{"compound": "(010)-oriented monoclinic BiCuBaSe3 surface", "space_group": "P21/m", "system": "d_slab = 4.2 Å", "method": "hybrid DFT (HSE06)", "E_vac − E_CBM [eV]": 2.71}
{"compound": "(100)-oriented tetragonal ZnHg2Te3 surface", "space_group": "I-4m2", "system": "d_slab = 11.2 Å", "method": "hybrid DFT (HSE06)", "E_vac − E_CBM [eV]": 4.03}
{"compound": "(010)-oriented monoclinic disodium cyanamide surface", "space_group": "C2/m", "system": "d_slab = 19.8 Å", "method": "DFT-LDA", "E_vac − E_CBM [eV]": 1.93}
{"compound": "Ga4N3P", "system": "thin film exposing the (11-20) face, ≈8-Å-thick layer with the outermost P substituted by As, indices in the ordered crystal's lattice basis", "method": "BEEF-vdW", "E_vac − E_CBM [eV]": 4.54}
{"compound": "(001)-oriented low-temperature orthorhombic sodium cyanide surface", "space_group": "Pmmn", "system": "d_slab = 14.6 Å", "method": "MS1", "E_vac − E_CBM [eV]": 2.37}
{"compound": "(101)-oriented scheelite-type scandium vanadate surface", "space_group": "I41/a", "system": "d_slab = 4.4 Å", "method": "DFT (PBEsol)", "E_vac − E_CBM [eV]": 4.15}
{"compound": "(001)-oriented orthorhombic GaKH2 surface", "space_group": "Cmcm", "system": "d_slab = 13.5 Å", "method": "DFT (r2SCAN)", "E_vac − E_CBM [eV]": 2.51}
{"compound": "(010)-oriented monoclinic K5H3F2 surface", "space_group": "C2/m", "system": "d_slab = 3.8 Å", "method": "DFT (PBEsol)", "E_vac − E_CBM [eV]": 0.76}
{"compound": "(110)-oriented orthorhombic NbK3Se2Te2 surface", "space_group": "Fmm2", "system": "d_slab = 16.2 Å", "method": "HISS", "E_vac − E_CBM [eV]": 3.46}
{"compound": "RaF2", "space_group": "Fm-3m", "system": "(110) surface, 6.7 Å film", "method": "r²SCAN+D4+SOC", "E_vac − E_CBM [eV]": 0.56}
{"compound": "monoclinic CdVI4", "space_group": "C2/m", "system": "isolated sheet, thickness of 2 layers", "method": "r²SCAN+D3(BJ)", "E_vac − E_CBM [eV]": 4.02}
{"compound": "ZrSn2S2Se4", "space_group": "Cm", "system": "sheet, 2 layers", "method": "rSCAN", "remark": "doubtful", "E_vac − E_CBM [eV]": 5.76}
{"compound": "SnGe4S2Se3", "space_group": "R3m", "system": "(11-20) surface, 5.9 Å film", "method": "hybrid DFT (HSE06)", "remark": "doubtful: the cells may differ in a second way, such as a distortion that only some of them made, so their differences needn't come from the stated change", "E_vac − E_CBM [eV]": 3.99}
{"compound": "rhombohedral Li2SeI6", "space_group": "R-3", "system": "isolated sheet, thickness of 3 layers", "method": "MS0", "E_vac − E_CBM [eV]": 4.46}
{"compound": "(010)-oriented monoclinic BiInS2 surface", "space_group": "C2/m", "system": "d_slab = 9.3 Å", "method": "r²SCAN+SOC", "E_vac − E_CBM [eV]": 4.85}
{"compound": "cobalt(III) chloride", "system": "isolated sheet", "method": "N12-SX", "E_vac − E_CBM [eV]": 4.39}